compound  case  functional  remark  dissolution energy of aluminium from α-alumina and H2O, with monoclinic ZrO2 as by-product [eV per Al]  absolute difference in vacuum-level step between the doped and undoped films [eV]
unsupported (001) nanosheet comprising 6 cationic layers of m-ZrO2 (P21/c)  2×1 cell, bare, 1 Al_Zr + 1 H_i per 54 Å² cell, dopants in the middle layers  r2SCAN+rVV10  not checked against measurements  0.766  0.07